Computed values

DD-r²SCAN run on monoclinic HfO2 (P21/c), interstitial Ti, net spin 0 μB at charge +2 and 1 μB at charge +1 (remark: the spin is unsure; a lower electronic state was found; from an extrapolated curve; such barriers missed their lab check, and real ones can be far lower) finished: classical capture barrier from the configuration-coordinate curves (electron capture at charge +2) = 0.36 eV